Simulation summary

r2SCAN predicts that the (211) surface of pyrochlore Tl2Mn2O7 has a work function φ of 5.49 eV.
r2SCAN+rVV10 gives the (0001) surface of SrIn2Bi2 [P6_3/mmc, hexagonal] a work function φ of 4.15 eV.
r2SCAN+rVV10 gives the (021) surface of La2UTc2 [C2/c] a work function φ of 3.30 eV.
r2SCAN predicts that the (310) surface of LiNi4O5 [I4/m, tetragonal] has a work function φ of 4.59 eV.
r2SCAN gives the (10-1) surface of Ce5Hf2O12 [C2/m, monoclinic] a work function φ of 2.22 eV.
r2SCAN+rVV10 predicts that the (01-12) surface of Ho2FeAl3 [R-3m, rhombohedral] has a work function φ of 3.57 eV.
r2SCAN+rVV10 gives the (100) surface of TlLa4Te3 [I4/mmm, tetragonal] a work function φ of 3.09 eV.
Experimentally, Fe (Im-3m) has a work function of 4.63 eV (photoelectric threshold). r2SCAN+rVV10 predicts that the (211) surface of bcc Fe [Im-3m] has a work function φ of 4.11 eV.
r2SCAN+rVV10 gives the (0001) surface of Sr8PtN4 [R-3m, rhombohedral] a work function φ of 3.46 eV.
r2SCAN+rVV10 gives the (110) surface of Ca3Bi2O [Cmcm, orthorhombic] a work function φ of 3.95 eV.
r2SCAN+rVV10 predicts that the (151) surface of Er2NiIn2Sn4 [Cmmm, orthorhombic] (spin polarization neglected) has a work function φ of 4.13 eV.
r2SCAN predicts that the (114) surface of Rh4Zn3Sb [I4/mmm, tetragonal] has a work function φ of 4.65 eV.